Calculated properties

With DFT-LDA, we obtain for KBaI2Br [P4/mmm] (1.5 GPa) (remark: doubtful: it includes the strain energy of another functional's geometry) a ΔH relative to Pmmm of 60.68 meV atom⁻¹.